Task: estimate the r2SCAN+U result for MgMnO3 ilmenite (at 600 kelvin).
Answer: lattice thermal conductivity within one 100 nm grain (a) 7.8 W/(m K), lattice thermal conductivity within one 100 nm grain (b) 7.8 W/(m K) and lattice thermal conductivity within one 100 nm grain (c) 5.5 W/(m K)

Q: What does r2SCAN and r2SCAN+rVV10 give for ordered Sn0.2Ge0.8Te0.8Se0.2 (space group No. 160)?
A: The highest polar longitudinal frequency is 184 cm-1.

Q: What does r2SCAN+U give for CoAuO2 (space group No. 166)?
A: The volume is 11 Å³ per atom.

Task: estimate the r2SCAN meta-GGA result for Al(SO4)F (space group No. 15).
Answer: mean phonon frequency (Al) 424 cm-1, mean phonon frequency (S) 720 cm-1, mean phonon frequency (O) 555 cm-1 and mean phonon frequency (F) 374 cm-1

Task: estimate the HSE06 + SOC result for electrons in Ba2AuN (space group R-3m).
Answer: Seebeck coefficient at 900 K (doping 1e+18 per cm³) -473 μV/K, Seebeck coefficient at 900 K (doping 1e+19 per cm³) -391 μV/K, Seebeck coefficient at 900 K (doping 1e+20 per cm³) -208 μV/K and Seebeck coefficient at 900 K (doping 1e+21 per cm³) -81 μV/K

Q: What does r2SCAN meta-GGA give for CuCdVO4 (space group Cmcm)?
A: The nearest neighbours (V–O) is 1.71 Å, the nearest neighbours (Cu–O) is 1.88 Å and the nearest neighbours (Cd–O) is 2.28 Å.

Q: What does r2SCAN meta-GGA give for Pr2Be2GeO7 (space group P-421m) (at 600 K)?
A: The frequency below which heat is carried in 100 nm grains (50%) is 71 cm-1 and the frequency below which heat is carried in 100 nm grains (90%) is 249 cm-1.

Q: What does r2SCAN + SOC give for p-type carriers in Al2SeO6 (space group No. 58)?
A: The Seebeck coefficient at 900 K (doping 1e+18 per cm³) is 730 μV/K, the Seebeck coefficient at 900 K (doping 1e+19 per cm³) is 532 μV/K, the Seebeck coefficient at 900 K (doping 1e+20 per cm³) is 335 μV/K and the Seebeck coefficient at 900 K (doping 1e+21 per cm³) is 151 μV/K.

Task: estimate the r2SCAN + SOC result for electrons in elpasolite Rb2NaAlF6 (space group Fm-3m).
Answer: Seebeck coefficient at 600 K (doping 1e+18 per cm³) -493 μV/K, Seebeck coefficient at 600 K (doping 1e+19 per cm³) -297 μV/K and Seebeck coefficient at 600 K (doping 1e+20 per cm³) -123 μV/K

Q: What does r2SCAN+rVV10 give for ZnIn4P4S (space group R3m) (at 300 K)?
A: The lattice thermal conductivity is 12 W/(m K), the isotopically pure lattice thermal conductivity is 12 W/(m K), the lattice thermal conductivity in 100 nm grains is 5.0 W/(m K), the lattice thermal diffusivity is 7.8 mm²/s, the isochoric heat capacity is 1.53 MJ/(m³ K) and the heat capacity weighted anharmonic linewidth percent of frequency is 1.5.

Q: What does r2SCAN meta-GGA give for ordered In0.5Ga0.5F3 (space group No. 148)?
A: The formation energy is -2.9 eV per atom.

Q: What does r2SCAN meta-GGA give for garnet-type Ca3Zn3Te2O12?
A: The rms displacement along one axis at 0 K (Ca) is 0.047 Å, the rms displacement along one axis at 0 K (Zn) is 0.041 Å, the rms displacement along one axis at 0 K (Te) is 0.028 Å and the rms displacement along one axis at 0 K (O) is 0.055 Å.